DFT results

4H-SiC [P63mc], Ga on Si's site next to Sc on Si's site, 4H polytype, charge -1, spin 1/2, on the hexagonal site of Si and the quasi-cubic site of Si, about Cs symmetry, nucleus: Sc with 4 C at 2.10 to 2.17 Å, part of the defect, 2.12 Å from the atom with the most spin; r²SCAN on HSE06 geometries (remark: transition-metal guests' couplings missed their lab check); isotropic ⁴⁵Sc hyperfine coupling constant A_iso: 59.6 MHz; anisotropic hyperfine constant b of ⁴⁵Sc (A∥ = a + 2b): 31.7 MHz
HfO2 [Pca21], Sc on Hf's site next to Ta on Hf's site, charge +1, spin 1/2, about C1 symmetry, nucleus: Sc with 7 O at 2.10 to 2.30 Å, part of the defect, 2.15 Å from the atom with the most spin; HSE06 (remark: transition-metal guests' couplings missed their lab check; the electron may be partly the host's own); isotropic ⁴⁵Sc hyperfine coupling constant A_iso: -15.1 MHz; anisotropic hyperfine constant b of ⁴⁵Sc (A∥ = a + 2b): -0.34 MHz
wurtzite AlN, Sc-Hf pair (ScAl–HfAl), charge -1, spin 1, about Cs symmetry, nucleus: Sc with 4 N at 2.09 to 2.15 Å, part of the defect, 2.79 Å from the atom with the most spin; r²SCAN on HSE06 geometries (remark: transition-metal guests' couplings missed their lab check; the orbital term is left out, and may be large); isotropic ⁴⁵Sc hyperfine coupling constant A_iso: 29.8 MHz; anisotropic hyperfine constant b of ⁴⁵Sc (A∥ = a + 2b): 8.61 MHz